Calculated properties

1. amorphous Si70P30 oxide: r2SCAN with HSE06's shift (remark: a learned potential made the glass) theoretical Tauc gap 7.81 eV, refractive index at 633 nm 1.502
2. melt-quenched amorphous As15Ge27S30Te28: r2SCAN with HSE06's shift (remark: a learned potential made the glass) refractive index at 1550 nm 3.310
3. amorphous Sb40S38Te22: r2SCAN+rVV10 (remark: a learned potential made the glass) density 4.858 g/cm³, Young's modulus 20.2 GPa, mean coordination 2.53, mean bond length 2.647 Å, formation energy -0.130 eV/atom
4. melt-quenched amorphous Si0.48B0.27Ca0.25O1.615: DFT (r2SCAN) (remark: a learned potential made the glass) static dielectric constant 6.10
5. melt-quenched amorphous N0.47Si0.27B0.15H0.11 (ρ = 2.156 g/cm³): DFT (r2SCAN) (remark: a learned potential made the glass) static dielectric constant 6.06
6. melt-quenched amorphous La0.74Zr0.26O1.63: r2SCAN+rVV10 (remark: a learned potential made the glass) density 6.035 g/cm³, Young's modulus 87.2 GPa, mean coordination of the cations 6.49, mean bond length 2.387 Å, formation energy -3.70 eV/atom
7. amorphous Ge38Sb16Te34Se12: r2SCAN with HSE06's shift (remark: a learned potential made the glass; this method failed a lab check: Tauc gap, between like materials) theoretical Tauc gap 0.403 eV
8. amorphous Sb29Ge23S39Te9: r2SCAN with HSE06's shift (remark: a learned potential made the glass; this method failed a lab check: Tauc gap, between like materials) theoretical Tauc gap 0.833 eV
9. amorphous Si oxynitride with 88% N: r2SCAN with HSE06's shift (remark: a learned potential made the glass) theoretical Tauc gap 4.72 eV, refractive index at 633 nm 1.969
10. melt-quenched amorphous Si0.63Mg0.37OxNy (N/(N+O) = 0.31): r2SCAN with HSE06's shift (remark: a learned potential made the glass) theoretical Tauc gap 5.27 eV, refractive index at 633 nm 1.715
11. melt-quenched amorphous SiOxNy (N/(N+O) = 0.27): DFT (r2SCAN) (remark: a learned potential made the glass) static dielectric constant 4.94
12. melt-quenched amorphous H0.48B0.18N0.18C0.16 (ρ = 2.322 g/cm³): r2SCAN+rVV10 (remark: a learned potential made the glass) Young's modulus 253 GPa, mean coordination 3.77, mean bond length 1.518 Å, formation energy -0.161 eV/atom, pressure 31 GPa